Simulation summary

Holes in As2O6S (P2_12_12, orthorhombic) was studied in HSE06 + SOC, where its Seebeck coefficient S at T = 300 K and doping concentration 1e+18 cm⁻³ equals 562 μV/K, its Seebeck coefficient S at T = 300 K and doping concentration 1e+19 cm⁻³ equals 364 μV/K, its Seebeck coefficient S at T = 300 K and doping concentration 1e+20 cm⁻³ equals 177 μV/K and its Seebeck coefficient S at T = 300 K and doping concentration 1e+21 cm⁻³ equals 59 μV/K.
Within HSE06 + SOC, holes in Cs2F7Pa (C2/c, monoclinic) (remark: The holes are so heavy that they may hop rather than move in bands, which the calculation assumes) is found to have a Seebeck coefficient S at T = 300 K and doping concentration 1e+18 cm⁻³ of 746 μV/K, a Seebeck coefficient S at T = 300 K and doping concentration 1e+19 cm⁻³ of 548 μV/K, a Seebeck coefficient S at T = 300 K and doping concentration 1e+20 cm⁻³ of 349 μV/K and a Seebeck coefficient S at T = 300 K and doping concentration 1e+21 cm⁻³ of 148 μV/K.
Holes in boron nitride (Fmm2, orthorhombic) was studied in r²SCAN + SOC, where its Seebeck coefficient S at T = 300 K and doping concentration 1e+18 cm⁻³ equals 560 μV/K, its Seebeck coefficient S at T = 300 K and doping concentration 1e+19 cm⁻³ equals 363 μV/K, its Seebeck coefficient S at T = 300 K and doping concentration 1e+20 cm⁻³ equals 178 μV/K and its Seebeck coefficient S at T = 300 K and doping concentration 1e+21 cm⁻³ equals 56 μV/K.
Within HSE06 + SOC, holes in Y(SeO3)F (P21/m) is found to have a Seebeck coefficient S at T = 300 K and doping concentration 1e+18 cm⁻³ of 672 μV/K, a Seebeck coefficient S at T = 300 K and doping concentration 1e+19 cm⁻³ of 474 μV/K, a Seebeck coefficient S at T = 300 K and doping concentration 1e+20 cm⁻³ of 278 μV/K and a Seebeck coefficient S at T = 300 K and doping concentration 1e+21 cm⁻³ of 106 μV/K.